Q: What does r²SCAN give for interstitial fluorine (F_i) diffusion in tetragonal titanium aluminide [P4/mmm, no. 123] (remark: not checked against measurements; run without spin, though r2SCAN would give the crystal moments)?
A: The migration energy for three-dimensional diffusion excluding zero-point energy is 0.70 eV and the ZPE-corrected migration barrier for 3D diffusion is 0.68 eV.

Task: estimate the r²SCAN result for interstitial phosphorus (P_i) diffusion in orthorhombic nickel monosilicide [Pnma, no. 62] (in its equilibrium configuration P kicks out a host Ni atom and occupies its site) (remark: not checked against measurements; reaching this path from the most stable site may cost more).
Answer: migration energy for three-dimensional diffusion excluding zero-point energy 1.87 eV and ZPE-corrected migration barrier for 3D diffusion 1.85 eV

Task: estimate the r²SCAN result for interstitial nitrogen (N_i) diffusion in cubic copper [Fm-3m, no. 225] (remark: this method missed its lab check on diffusivities).
Answer: migration energy for three-dimensional diffusion excluding zero-point energy 1.07 eV and ZPE-corrected migration barrier for 3D diffusion 1.05 eV

Task: estimate the r2SCAN+rVV10 on rescaled r2SCAN geometries result for interstitial chlorine (Cl_i) diffusion in orthorhombic titanium disilicide [Fddd, no. 70] (in its equilibrium configuration Cl kicks out a host Si atom and occupies its site) (remark: not checked against measurements).
Answer: migration energy for three-dimensional diffusion excluding zero-point energy 1.66 eV and 3D diffusion barrier with r2SCAN zero-point correction 1.65 eV